- the reaction CoCp(CO)2* → Co(cyclo[CCHCHCHCH])(CO)2* + H* on Si-terminated CoSi2(111) precovered with 6.1 Co per nm², 1.49 nm² cell: rev-vdW-DF2 (remark: this method missed its lab check on clean surfaces' barriers; an adsorbed state may be short-lived; it may split as it lands) activation barrier from the adsorbed reactant 0.73 eV
- the reaction SiCl3CH2CHCH2* → SiCl2CH2CHCH2* + Cl* on Ni/Si-terminated NiSi(010) (axes b < a < c): RPBE//rev-vdW-DF2 (remark: the saddle is mainly another motion than the bond's breaking) activation barrier from the adsorbed reactant 0.78 eV, energy of the transition state relative to the gas-phase reactant 0.07 eV
- RuH$_{2}$(PF$_{3}$)* → RuH(PF$_{3}$)* + H* on Al/Ru-terminated RuAl(110): r2SCAN+rVV10//rev-vdW-DF2 (remark: the same calculation in rev-vdW-DF2 missed its lab check; a ligand is bound by another atom than usual; the energy of spin polarization is rev-vdW-DF2's; the slab's lower magnetic state isn't used) activation barrier from the adsorbed reactant 0.13 eV
- dissociation of adsorbed CF$_{3}$C(O)CCOH into adsorbed CF$_{3}$C(O)CCO and H on Rh(100): RPBE//rev-vdW-DF2 activation barrier from the adsorbed reactant 1.27 eV, energy of the transition state relative to the gas-phase reactant -1.56 eV
- reaction Al(C2H5)(hfac)* → Al(hfac)* + C2H5* on Al/Cu-terminated η2-CuAl(001) (axes b < c < a), hfac: hexafluoroacetylacetonate: rev-vdW-DF2 (remark: this method missed its lab check) activation barrier from the adsorbed reactant 1.58 eV
- NH$_{3}$* → NH$_{2}$* + H* on Ru(0001) precovered with 2.9 PF$_{3}$/nm², simulation cell of 1.02 nm² in the surface plane: RPBE//rev-vdW-DF2 activation barrier from the adsorbed reactant 1.43 eV, reverse activation barrier from the separately adsorbed products 1.29 eV, energy of the transition state less that on the clean surface, both relative to the gas -0.09 eV
- dissociation of Si$_{2}$H$_{6}$* into SiH$_{3}$SiH$_{2}$* and H* on the Si-terminated NiSi$_{2}$(111) surface precovered with 15.6 Si atoms/nm², simulation cell of 1.15 nm² in the surface plane: RPBE//rev-vdW-DF2 (remark: the reactant is unbound in this method, so this means little) activation barrier from the adsorbed reactant 0.83 eV
- conversion of adsorbed HCOOH to adsorbed COOH plus adsorbed hydrogen on Ir(111) covered beforehand by 1.9 hfac per nm², 1.61 nm² cell, hfac: hexafluoroacetylacetonate: r2SCAN+rVV10//rev-vdW-DF2 (remark: the same calculation in rev-vdW-DF2 missed its lab check on clean surfaces' barriers) activation barrier from the adsorbed reactant 0.65 eV, reverse activation barrier from the separately adsorbed products 1.42 eV
- reaction AlH(CH3)2* → Al(CH3)2* + H* on Al-terminated θ-CuAl2(001) precovered with 2.2 dmap per nm², 1.83 nm² cell, dmap: 1-dimethylamino-2-propoxide: r2SCAN+rVV10//rev-vdW-DF2 (remark: the same calculation in rev-vdW-DF2 missed its lab check on clean surfaces' barriers; the layer rearranges into a higher form than its reference, and a lower one may exist; the surface itself rearranges) activation barrier from the adsorbed reactant 0.56 eV
- adsorbed SiHOCH(CH$_{3}$)$_{2}$ splitting into adsorbed CH$_{3}$CH(CH$_{3}$)O and SiH on the C54-TiSi$_{2}$(131) slab (Si/Ti-terminated, axes a < b < c): r2SCAN+rVV10//rev-vdW-DF2 (remark: the same calculation in rev-vdW-DF2 missed its lab check) activation barrier from the adsorbed reactant 0.13 eV
- reaction Hf(N(CH3)2)2Cp(NH)* → Hf(HN(CH3)2)(N(CH3)2)CpN* on Hf/N-terminated HfN(100): rev-vdW-DF2 (remark: this method missed its lab check; the barrier may be far too high, as the path may not begin at the reactant's lowest pose; further bonds break past the saddle) activation barrier from the adsorbed reactant 2.37 eV
- cleavage of CH$_{3}$ from Si(CH$_{3}$)$_{2}$(OC(CH$_{3}$)(CHC(CH$_{3}$)(O))) to form Si(CH$_{3}$)(OC(CH$_{3}$)(CHC(CH$_{3}$)(O))) on Pt(111) (reactant and both products adsorbed): r2SCAN+rVV10//rev-vdW-DF2 (remark: the same calculation in rev-vdW-DF2 missed its lab check) activation barrier from the adsorbed reactant 0.40 eV